First-principles data

At the rev-vdW-DF2 with HSE06 band edges level, a Ca substitutional on Bi (Ca_Bi) in BiSbTe3 [P2/m] (an ordered alloy, with the pure elements as reservoirs) (remark: an unsure finite-size correction; not checked against measurements) shows a formation energy with Fermi level in mid gap of -2.60 eV and a most stable charge with Fermi level in mid gap of -1 e.
According to rev-vdW-DF2 with HSE06 band edges, an interstitial Ta atom (Ta_i) in gallium aluminum phosphide Ga3AlP4 [P-43m] (an ordered alloy, with the pure elements as reservoirs) (remark: a lower state may be missing; not checked against measurements) has a formation energy with Fermi level in mid gap of 4.08 eV and a most stable charge with Fermi level in mid gap of 1 e.
According to rev-vdW-DF2 with HSE06 band edges, a Pd substitutional on Si (Pd_Si) in hafnon (HfO4Si) (with the pure elements as reservoirs) (remark: not converged with the cell's size; not checked against measurements) has a formation energy with Fermi level in mid gap of 10.03 eV and a most stable charge with Fermi level in mid gap of -1 e.
According to HSE06, an Au substitutional on Al (Au_Al) in indium aluminum arsenide InAl3As4 [P-43m] (an ordered alloy, with the pure elements as reservoirs) (remark: not checked against measurements) has a formation energy with Fermi level in mid gap of 2.53 eV, a most stable charge with Fermi level in mid gap of -1 e, a formation energy with Fermi level at valence band top (charge -1) of 3.60 eV and a formation energy with Fermi level at valence band top (charge -2) of 4.75 eV.
According to rev-vdW-DF2 with HSE06 band edges, an interstitial Au atom (Au_i) in galena (PbS) (with the pure elements as reservoirs) (remark: a lower state may be missing; not checked against measurements) has a formation energy with Fermi level in mid gap of 1.70 eV and a most stable charge with Fermi level in mid gap of 1 e.
According to HSE06, Ag on Bi's site in rhombohedral Bi2Se3 [R-3m] (with the pure elements as reservoirs) (remark: not checked against measurements) has a formation energy with Fermi level in mid gap of 1.11 eV, a most stable charge with Fermi level in mid gap of -2 e and a formation energy with Fermi level at valence band top (charge -2) of 1.94 eV.
At the r2SCAN with HSE06 band edges level, an Au substitutional on In (Au_In) in indium aluminum nitride InAl7N8 [Cm] (an ordered alloy, with the pure elements as reservoirs) (remark: not checked against measurements) shows a formation energy with Fermi level in mid gap of 4.89 eV and a most stable charge with Fermi level in mid gap of -1 e.
According to HSE06, a Mn substitutional on B (Mn_B) in Al7BN8 [Cm] (an ordered alloy, with the pure elements as reservoirs) (remark: a hybrid suits this metal reservoir poorly; not checked against measurements) has a formation energy with Fermi level in mid gap of -0.78 eV, a most stable charge with Fermi level in mid gap of -1 e, a formation energy with Fermi level at valence band top (charge +2) of -1.31 eV, a formation energy with Fermi level at valence band top (charge +1) of -0.95 eV, a formation energy with Fermi level at valence band top (charge 0) of -0.11 eV and a formation energy with Fermi level at valence band top (charge -1) of 1.75 eV.
At the rev-vdW-DF2 with HSE06 band edges level, a Br substitutional on P (Br_P) in B3 AlP (with the pure elements as reservoirs) (remark: not checked against measurements) shows a formation energy with Fermi level in mid gap of 1.13 eV and a most stable charge with Fermi level in mid gap of 2 e.
According to rev-vdW-DF2 with HSE06 band edges, Ti on Al's site in Al2SbAs [P-4m2] (an ordered alloy, with the pure elements as reservoirs) (remark: not checked against measurements) has a formation energy with Fermi level in mid gap of 0.94 eV and a most stable charge with Fermi level in mid gap of 1 e.
According to HSE06, an In substitutional on La (In_La) in cubic La2O3 [Ia-3] (on the 8a site with 6 O neighbours at a mean 2.45 Å, with the pure elements as reservoirs) (remark: a hybrid suits this metal reservoir poorly; not checked against measurements) has a formation energy with Fermi level in mid gap of 5.68 eV, a most stable charge with Fermi level in mid gap of 0.00 e, a formation energy with Fermi level at valence band top (charge +2) of 4.23 eV, a formation energy with Fermi level at valence band top (charge 0) of 5.68 eV and a formation energy with Fermi level at valence band top (charge -2) of 13.31 eV.
According to r2SCAN with HSE06 band edges, a Sn substitutional on In (Sn_In) in indium aluminum phosphide InAlP2 [P-4m2] (with the pure elements as reservoirs) (remark: not checked against measurements) has a formation energy with Fermi level in mid gap of 0.79 eV and a most stable charge with Fermi level in mid gap of 1 e.
According to r2SCAN with HSE06 band edges, P on La's site in rhombohedral LaAlO3 [R-3c] (with the pure elements as reservoirs) (remark: not checked against measurements) has a formation energy with Fermi level in mid gap of 7.84 eV and a most stable charge with Fermi level in mid gap of 0.00 e.
According to rev-vdW-DF2 with HSE06 band edges, a Sr substitutional on Zr (Sr_Zr) in antiferroelectric O3PbZr (with the pure elements as reservoirs) (remark: not checked against measurements) has a formation energy with Fermi level in mid gap of 3.66 eV and a most stable charge with Fermi level in mid gap of -2 e.
At the rev-vdW-DF2 with HSE06 band edges level, a Pb substitutional on Cd (Pb_Cd) in magnesium cadmium telluride Mg3CdTe4 [P-43m] (an ordered alloy, with the pure elements as reservoirs) (remark: not checked against measurements) shows a formation energy with Fermi level in mid gap of 0.91 eV and a most stable charge with Fermi level in mid gap of 0.00 e.
According to HSE06, a Ce substitutional on Al (Ce_Al) in indium aluminum phosphide InAl3P4 [P-43m] (an ordered alloy, with the pure elements as reservoirs) (remark: a hybrid suits this metal reservoir poorly; not checked against measurements) has a formation energy with Fermi level in mid gap of -0.50 eV, a most stable charge with Fermi level in mid gap of 0.00 e and a formation energy with Fermi level at valence band top (charge 0) of -0.50 eV.
According to rev-vdW-DF2 with HSE06 band edges, Li on Ga's site in zinc-blende GaSb [F-43m] (with the pure elements as reservoirs) (remark: an unsure finite-size correction; not checked against measurements) has a formation energy with Fermi level in mid gap of 0.15 eV and a most stable charge with Fermi level in mid gap of -2 e.
According to rev-vdW-DF2 with HSE06 band edges, a Bi substitutional on Se (Bi_Se) in As2Se3 [C2/m] (on the 4i site with 3 As neighbours at a mean 2.58 Å, with the pure elements as reservoirs) (remark: not checked against measurements) has a formation energy with Fermi level in mid gap of 0.98 eV and a most stable charge with Fermi level in mid gap of -1 e.
At the HSE06 level, a Be substitutional on Al (Be_Al) in indium aluminum arsenide In3AlAs4 [P-43m] (an ordered alloy, with the pure elements as reservoirs) (remark: not checked against measurements) shows a formation energy with Fermi level in mid gap of 1.16 eV, a most stable charge with Fermi level in mid gap of -1 e and a formation energy with Fermi level at valence band top (charge -1) of 1.68 eV.
According to rev-vdW-DF2 with HSE06 band edges, an I substitutional on Se (I_Se) in zinc-blende SeZn (with the pure elements as reservoirs) (remark: not checked against measurements) has a formation energy with Fermi level in mid gap of 0.82 eV and a most stable charge with Fermi level in mid gap of 1 e.
According to r2SCAN with HSE06 band edges, Ca on Y's site in YAG (Y3Al5O12) [Ia-3d] (with the pure elements as reservoirs) (remark: not checked against measurements) has a formation energy with Fermi level in mid gap of 2.47 eV and a most stable charge with Fermi level in mid gap of -1 e.
At the HSE06 level, a Nb substitutional on Y (Nb_Y) in rhombohedral FOY [R-3m] (with the pure elements as reservoirs) (remark: a hybrid suits this metal reservoir poorly; not checked against measurements) shows a formation energy with Fermi level in mid gap of 3.50 eV, a most stable charge with Fermi level in mid gap of 2 e, a formation energy with Fermi level at valence band top (charge +2) of -3.13 eV, a formation energy with Fermi level at valence band top (charge +1) of 0.66 eV, a formation energy with Fermi level at valence band top (charge 0) of 4.96 eV and a formation energy with Fermi level at valence band top (charge -2) of 17.12 eV.
At the HSE06 level, Ir on Ba's site in rhombohedral BaTiO3 [R3m] (with the pure elements as reservoirs) (remark: a hybrid suits this metal reservoir poorly; not checked against measurements) shows a formation energy with Fermi level in mid gap of 7.81 eV, a most stable charge with Fermi level in mid gap of 1 e, a formation energy with Fermi level at valence band top (charge +5) of 1.48 eV, a formation energy with Fermi level at valence band top (charge +4) of 2.09 eV, a formation energy with Fermi level at valence band top (charge +3) of 3.23 eV and a formation energy with Fermi level at valence band top (charge +2) of 4.46 eV.
According to HSE06, an interstitial Mn atom (Mn_i) in gallium aluminum phosphide GaAl3P4 [P-43m] (an ordered alloy, with the pure elements as reservoirs) (remark: a lower state may be missing; a hybrid suits this metal reservoir poorly; not checked against measurements) has a formation energy with Fermi level in mid gap of 0.90 eV, a most stable charge with Fermi level in mid gap of 2 e, a formation energy with Fermi level at valence band top (charge +2) of -1.41 eV, a formation energy with Fermi level at valence band top (charge +1) of 0.03 eV and a formation energy with Fermi level at valence band top (charge 0) of 2.08 eV.